Calculated properties

DFT-r2SCAN run on Zr2N2O [C2/m], (0 1 0) surface plane, slab thickness = 8.5 Å finished: E_surf = 1.31 J/m²